Simulation summary

r2SCAN gives Bi₅Sc₆Te (C2/m, #12) a mean atomic volume of 27 Å^3/atom. r2SCAN+U predicts that A-site-ordered spinel Cr₄FeLiO₈ (remark: the magnetic order is undecided) has a magnetic moment of 0.1 Bohr magnetons per atom. When Li0.5Fe0.5Cr2O4 (alloy, spinel, F-43m) is measured, the saturation moment per atom is 0.0143 μB (0 K). HSEsol gives HgBa₂O₂Cl₂ (C2/m, #12) (remark: without LO-TO splitting) an ω_max(Γ) of 624 cm⁻¹. r2SCAN+rVV10 predicts that Y₅Si₂Bi₂ (Cmce, #64) has a plasma frequency along the a axis of 1.20 eV, an ωp,b of 2.17 eV, a c-axis plasma frequency of 2.06 eV and a free-carrier plasma frequency along the direction where it is highest of 2.17 eV. r2SCAN+rVV10 gives CaGe₂O₃ (Pnma, #62) an E_f of -2.0 eV/atom. r2SCAN gives the RuZr₃ (210) surface (I4̄2m, #121) a surface formation energy of 1.7 J/m^2. HSE06+D3 gives SrUO₈Se₂ (P1̄, #2) an E_f of -2.1 eV/atom. r2SCAN predicts that PrSr₂SbO₆ (P2₁/c, #14) has a κL along the highest-κ direction at 300 K (r2SCAN, BTE) of 2.77 W/(m K). r2SCAN+rVV10 gives CuGePS (R3m, #160) a mean free path above which phonons carry half of the heat at 300 K (Boltzmann transport, r²SCAN) of 176.3 nm and a 4-phonon to total scattering rate ratio for heat-carrying modes (phonon BTE, r2SCAN, 300 K) of 13.0 %. the bands' velocities (r2SCAN, with PBEsol's spin-orbit correction) predicts that Ir₂MgSc₃ (P4/mmm, #123) has a Drude plasma frequency from r2SCAN, SOC-corrected where applicable of 3.90 eV. r2SCAN gives the VTaB₄ (101̄2) surface (P6/mmm, #191) a surface formation energy of 1.9 J/m^2. r2SCAN+rVV10 predicts that Mo₂VTi₂ (R3̄m, #166) has an E_f of -0.1 eV/atom. r2SCAN, for the best-conducting or the mean polarisation predicts that Sc₂AsS (R3̄m, #166) (wavelength: 633, thickness: 10) (remark: above a zero of ε1 at 1.47 eV that is too damped to count) has a first plasmon energy Ep (best-conducting or mean polarisation) of 18.64 eV.